Computed values

Crystal  Case  Method  Remark  A$_{iso}$(⁵⁵Mn) [MHz]  ⁵⁵Mn anisotropic hyperfine coupling b (A∥ = a + 2b) [MHz]
wurtzite gallium nitride  Zn dopant on a Ga site adjacent to a Mn dopant on a Ga site, charge -1, spin 2, about Cs symmetry, nucleus: Mn with 4 N at 1.89 to 2.01 Å, part of the defect and with the most spin  r2SCAN on HSE06 geometries  transition-metal guests' couplings missed their lab check; the orbital term is left out, and may be large  -74.7  -19.9